Task: estimate the r²SCAN result for H-substituted anatase TiO₂ (I41/amd) ([H] = 4.6×10²⁰ cm⁻³, 0.781% of O sites) (periodic array of neutral dopants, at the undoped r2SCAN lattice) (remark: the same calculation in HSE06 missed its lab check).
Answer: change in the electron optical mass on including SOC (rigid bands of the undoped host filled with as many electrons) 0.0 %